Simulation summary

Lu3Si5/AlN(000-1) was studied in r²SCAN with HSE06 band edges (remark: this method failed its lab check), where its electron injection barrier equals 1.59 eV and its hole injection barrier equals 4.02 eV.

Pnma TiSi(110) on P41212 TeO2(100) was studied in r²SCAN+rVV10 with HSE06 band edges (remark: this method failed a lab check: a barrier's change between two metals on one substrate), where its electron injection barrier equals 1.26 eV and its hole injection barrier equals 2.87 eV.

Within dielectric-dependent PBE0, an amorphous Mg0.8In0.2O1.1/4H-SiC stack (remark: a learned potential made the glass) is found to have a theoretical insulator band gap of 4.391 eV.

PtSn2(110) on NdRhO3(100) was studied in r²SCAN+rVV10, where its d_min (film–substrate) equals 2.05 Å and its interface dipole potential equals -0.17 eV.